First-principles data

compound  symmetry  system  theory  result
CaCuP  P63/mmc  -  the RPA on a reaction (on r2SCAN's orbitals)  energy released on reaction with solid S (RPA) 2.30 eV per S atom
Hg3KCs4F12  #229  (100) slab  r2SCAN  electron work function 5.3 eV